Computed values

[PET-OMat-S+D3(BJ) (machine-learned potential)] GaAsP2 (Cm), sheet, 2 layers: cleaving energy = 0.86 J m-2
[PBE+D3(BJ)] Ge2WCrTe6 (R3), two-dimensional (2D) nanosheet, N = 2 layers: cleaving energy = 0.53 J m-2
[r2SCAN+D3(BJ)] WSeTe (P63mc), sheet, 1 layer: cleaving energy = 0.48 J m-2
[PBE+D3(BJ)] 1T-TiSe2, two-dimensional (2D) nanosheet, N = 5 layers: cleaving energy = 0.63 J m-2
[vdW-DF2] W2MoS3Se3 (Cm), sheet, 2 layers: cleaving energy = 0.31 J m-2
[PBE+D3(BJ)] BiSbSeTe2 (R3m), two-dimensional (2D) nanosheet, N = 3 layers: cleaving energy = 0.51 J m-2
[PBE+D3(BJ)] NbWSn2S8 (Cm), two-dimensional (2D) nanosheet, N = 2 layers: cleaving energy = 0.44 J m-2
[PBE+D3(BJ)] 1T-Nb2CS2, two-dimensional (2D) nanosheet, N = 2 layers: cleaving energy = 0.58 J m-2
[PBE+D3(BJ)] Ga2TeSe (P-3m1), two-dimensional (2D) nanosheet, layer number N = 1: cleaving energy = 0.31 J m-2
[PET-OMat-S+D3(BJ) (machine-learned potential)] In4TeSe2S (Pm), sheet, 2 layers: cleaving energy = 0.29 J m-2
[r2SCAN+D3(BJ)] GaNbS2Se2 (Pm), two-dimensional (2D) nanosheet, N = 2 layers: cleaving energy = 0.36 J m-2
[DFT-LDA] β-HfNBr (R-3m), two-dimensional (2D) nanosheet, layer number N = 1: cleaving energy = 0.16 J m-2